monoclinic In4BAs3Sb2 (Cm, No. 8) (on the lattice of Ga4BAs3Sb2) was studied in DFT-r2SCAN, where its density of states within about 0.2 eV of the Fermi level equals 0.023 states/eV per atom. tetragonal InRh2V2 (I4/mmm, No. 139) (on the lattice of Ta2Rh2In) was studied in r²SCAN+D3(BJ)-ATM, where its density of states within about 0.2 eV of the Fermi level equals 0.877 states/eV per atom. Within WC, tetragonal Cu3Ti4 (I4/mmm, No. 139) is found to have a density of states within about 0.2 eV of the Fermi level of 0.633 states/eV per atom. Within DFT (LDA), hexagonal CuNb6AsP (P-6, No. 174) (+2.4% biaxial strain in the (0001) plane) is found to have a density of states within about 0.2 eV of the Fermi level of 0.901 states/eV per atom. Within DFT-PBEsol, V4W3 (I4/mmm) (+3.6% shear strain between [110] and [001]) is found to have a density of states within about 0.2 eV of the Fermi level of 0.949 states/eV per atom, an energy relative to the unstrained cell of 1.655 meV/atom and a shear stress of 1.500 GPa. orthorhombic PbSiGe2 (Amm2, No. 38) (+1.6% uniaxial strain along [100]) was studied in DFT-HSE06, where its density of states within about 0.2 eV of the Fermi level equals 0.036 states/eV per atom. Within DFT (LDA), tetragonal Bi2CuAgBa (P4/nmm, No. 129) is found to have a density of states within about 0.2 eV of the Fermi level of 0.395 states/eV per atom. monoclinic VTiHf4N4 (Cm, No. 8) was studied in DFT-r2SCAN, where its density of states within about 0.2 eV of the Fermi level equals 0.452 states/eV per atom. Within GAM, rhombohedral Ga2STe2 (R-3m, No. 166) is found to have a density of states within about 0.2 eV of the Fermi level of 0.372 states/eV per atom. hexagonal Pt2NiCo (P-6m2, No. 187) was studied in WC, where its density of states within about 0.2 eV of the Fermi level equals 1.266 states/eV per atom, its spin polarisation near the Fermi level equals -68.63 % and its largest spin moment on one atom equals 1.946 μB. Bi2Te3-type In2Te3 (R-3m, No. 166) was studied in r²SCAN+rVV10, where its density of states within about 0.2 eV of the Fermi level equals 0.229 states/eV per atom. Within DFT-HSE06, hexagonal NbSc2B6 (P6/mmm, No. 191) (+5.4% shear strain between [11-20] and [1-100]) is found to have a density of states within about 0.2 eV of the Fermi level of 0.137 states/eV per atom. ZrPt6Ag (P4/mmm) (-2.4% biaxial strain in the (001) plane) was studied in MS-PBEl, where its density of states within about 0.2 eV of the Fermi level equals 0.769 states/eV per atom, its energy relative to the unstrained cell equals 18.59 meV/atom and its mean in-plane stress, positive in tension equals -8.538 GPa. In2Ni3As (R-3m) was studied in DFT-PBEsol, where its density of states within about 0.2 eV of the Fermi level equals 0.477 states/eV per atom. Fe5Pd (P-3m1) was studied in DFT-r2SCAN, where its density of states within about 0.2 eV of the Fermi level equals 0.701 states/eV per atom, its spin polarisation near the Fermi level equals -62.09 % and its largest spin moment on one atom equals 3.021 μB. Within DFT-HSE06, Ru3CoAgAl4 (Fmm2) (+1.2% biaxial strain in the (001) plane) (remark: doubtful: the average over energy may be far from the value at the Fermi level itself, and can even change the other way) is found to have a density of states within about 0.2 eV of the Fermi level of 0.279 states/eV per atom. Within r²SCAN+rVV10, tetragonal CoCeSi (P4/nmm, No. 129) (-0.75% uniaxial strain along [001]) is found to have a density of states within about 0.2 eV of the Fermi level of 1.035 states/eV per atom, a spin polarisation near the Fermi level of 79.44 % and a largest spin moment on one atom of 0.659 μB. Within revTPSS, SrHgAs (P-6m2) is found to have a density of states within about 0.2 eV of the Fermi level of 0.656 states/eV per atom and a mean Fermi velocity of 4.886 10⁵ m/s. Within rev-vdW-DF2, V5Ru3 (P4/mmm) (+2.25% biaxial strain in the (001) plane) is found to have a density of states within about 0.2 eV of the Fermi level of 1.159 states/eV per atom. tetragonal IrTa2 (I4/mmm, No. 139) was studied in DFT-PBEsol, where its density of states within about 0.2 eV of the Fermi level equals 0.931 states/eV per atom and its mean Fermi velocity equals 3.819 10⁵ m/s. monoclinic Au2TiHf (C2/m, No. 12) (+3.6% uniaxial strain along [100], other dimensions held) was studied in DFT-HSE06, where its density of states within about 0.2 eV of the Fermi level equals 0.334 states/eV per atom, its spin polarisation near the Fermi level equals -2.49 % and its largest spin moment on one atom equals 1.325 μB. tetragonal Li8Pt (I4/mmm, No. 139) (-1.2% biaxial strain in the (001) plane) was studied in SCAN+rVV10, where its density of states within about 0.2 eV of the Fermi level equals 0.384 states/eV per atom. BaMgIn3 (I-4m2) (-0.75% uniaxial strain along [100]) was studied in DFT-HSE06, where its density of states within about 0.2 eV of the Fermi level equals 0.259 states/eV per atom. Within HSE12s, PuIn3 (Pm-3m) (remark: not the ground state; doubtful) is found to have a density of states within about 0.2 eV of the Fermi level of 1.542 states/eV per atom, a spin polarisation near the Fermi level of 66.99 % and a largest spin moment on one atom of 5.108 μB.